DFT results

- interface of InAsSb (43.75% Sb) with AlSb, (001) orientation, at the in-plane lattice constant of InAs0.75Sb0.25: HSE06+SOC (remark: a layer has next to no gap) CBO (second layer − the first layer) 1.236 eV, VBO (first layer − the second layer) 0.216 eV, calculated energy gap of the first layer 0.036 eV, calculated energy gap of the second layer 1.488 eV
- interface of Ge with In0.0625Al0.1875Ga0.75As0.75P0.25, (110) orientation, at the in-plane lattice constant of Ge: HSE06+SOC (remark: this method failed a lab check: barrier for electrons) CBO (second layer − the first layer) 0.162 eV
- interface of AlAsSb (75% Sb) with AlAsSb (31.25% Sb), (001) orientation, at the in-plane lattice constant of InAs0.3125P0.6875: HSE06+SOC CBO (second layer − the first layer) -0.200 eV, VBO (first layer − the second layer) 0.283 eV, calculated energy gap of the first layer 1.368 eV, calculated energy gap of the second layer 1.450 eV
- interface of InAlAs (56.25% In) with In0.625Al0.3125Ga0.0625P, (001) orientation, at the in-plane lattice constant of GaAs0.8125Sb0.1875: HSE06+SOC CBO (second layer − the first layer) 0.267 eV, VBO (first layer − the second layer) 0.521 eV, calculated energy gap of the first layer 1.343 eV, calculated energy gap of the second layer 2.130 eV
- interface of InGaP (12.5% In) with Al0.625Ga0.375As0.125P0.875, (001) orientation, at the in-plane lattice constant of GaP: HSE06+SOC CBO (second layer − the first layer) -0.329 eV, VBO (first layer − the second layer) 0.298 eV, calculated energy gap of the first layer 2.106 eV, calculated energy gap of the second layer 2.075 eV
- interface of LaScO3 with K0.5Na0.5NbO3, (001) orientation, at the in-plane lattice constant of CaZrO3: a dielectric-dependent hybrid+SOC (remark: this method failed a lab check: barrier for electrons) CBO (second layer − the first layer) -3.084 eV
- Ge/Zn0.1875Mg0.8125S on GaAs(110): HSE06+SOC (remark: this method failed a lab check: barrier for electrons) CBO (second layer − the first layer) 0.405 eV
- In0.75Al0.25As0.8125P0.1875/GaSb on GaSb(001): HSE06+SOC CBO (second layer − the first layer) 0.500 eV, VBO (first layer − the second layer) -0.655 eV, calculated energy gap of the first layer 0.745 eV, calculated energy gap of the second layer 0.589 eV
- interface of GaSb with In0.1875Al0.8125As0.1875Sb0.8125, (001) orientation, at the in-plane lattice constant of InAs: HSE06+SOC CBO (second layer − the first layer) 0.392 eV, VBO (first layer − the second layer) 0.422 eV, calculated energy gap of the first layer 0.610 eV, calculated energy gap of the second layer 1.424 eV
- Al0.375Ga0.625Sb/In0.75Ga0.25As on In0.6875Ga0.3125As(001): HSE06+SOC CBO (second layer − the first layer) -1.118 eV, VBO (first layer − the second layer) 0.593 eV, calculated energy gap of the first layer 0.956 eV, calculated energy gap of the second layer 0.431 eV
- In0.0625Al0.9375As0.3125Sb0.6875/In0.5625Al0.375Ga0.0625As on GaAs0.1875Sb0.8125(001): HSE06+SOC CBO (second layer − the first layer) -0.815 eV, VBO (first layer − the second layer) 0.249 eV, calculated energy gap of the first layer 1.509 eV, calculated energy gap of the second layer 0.943 eV
- Al0.0625Ga0.9375N/In0.125Al0.375Ga0.5N on GaN(0001): HSE06+SOC CBO (second layer − the first layer) -0.035 eV, calculated energy gap of the first layer 3.346 eV
- interface of Ge with MgSTe (6.25% Te), (110) orientation, at the in-plane lattice constant of Ge: HSE06+SOC (remark: this method failed a lab check: barrier for electrons) CBO (second layer − the first layer) 0.462 eV
- interface of HgZnS (50% Hg) with InAlP (37.5% In), (110) orientation, at the in-plane lattice constant of GaAs: HSE06+SOC (remark: this method failed a lab check: barrier for electrons) CBO (second layer − the first layer) 0.934 eV
- Sr0.5Pb0.5ZrO3/BaSn0.5Ti0.5O3 on PbZrO3(001): a dielectric-dependent hybrid+SOC (remark: this method failed a lab check: barrier for electrons) CBO (second layer − the first layer) -0.603 eV
- YGaO3/KTa0.5Sb0.5O3 on SrTiO3(001): a dielectric-dependent hybrid+SOC (remark: this method failed a lab check: barrier for electrons) CBO (second layer − the first layer) -0.782 eV